DFT results

Q: What does PET-MAD-S 1.6 (machine-learned potential) give for rhombohedral ordered Mg0.5Cd0.5PbO3 in No. 146?
A: The lowest zone-center optical phonon frequency (negative if imaginary) is 98.80 1/cm.